DFT results

Crystal & Space group & System & Functional & Result \\
\hline
TlInSe & C2/m & +0.5% biaxial strain in the (001) plane & r2SCAN meta-GGA & average DOS within approximately ±0.2 eV of the Fermi level 0.153 states/eV per atom \\
Zr$_{2}$TiS$_{2}$Se$_{4}$ & P3m1 & (0001) plane strained biaxially by +1% & DFT-LDA & average DOS within approximately ±0.2 eV of the Fermi level 0.166 states/eV per atom \\
Rb$_{2}$NbBr$_{2}$I$_{4}$ & I4/mmm & - & rVV10 & average DOS within approximately ±0.2 eV of the Fermi level 1.019 states/eV per atom \\
YGa & Cmcm & under uniaxial strain of +2% in the [100] direction, other dimensions fixed & r2SCAN meta-GGA & average DOS within approximately ±0.2 eV of the Fermi level 0.728 states/eV per atom; ⟨v$_{F}$⟩ 3.121 10⁵ m/s; total energy per atom referenced to zero strain 3.557 meV atom⁻¹; uniaxial stress (tension positive) 2.317 GPa \\
Ni$_{5}$GaP & P4/mmm & (100) plane strained biaxially by +1.6% & r²SCAN+rVV10 & average DOS within approximately ±0.2 eV of the Fermi level 0.175 states/eV per atom; total energy per atom referenced to zero strain 5.410 meV atom⁻¹; average in-plane stress (tensile positive) 4.660 GPa \\
Ti$_{2}$FeCu & P4/mmm & - & AM05 & average DOS within approximately ±0.2 eV of the Fermi level 0.952 states/eV per atom; ⟨v$_{F}$⟩ 2.457 10⁵ m/s \\
Mg$_{4}$PdZn$_{2}$ & R-3m & - & DFT (PBEsol) & average DOS within approximately ±0.2 eV of the Fermi level 0.306 states/eV per atom \\
MoPtPdCu & F-43m & - & DFT (PBEsol) & average DOS within approximately ±0.2 eV of the Fermi level 1.097 states/eV per atom; ⟨v$_{F}$⟩ 2.264 10⁵ m/s \\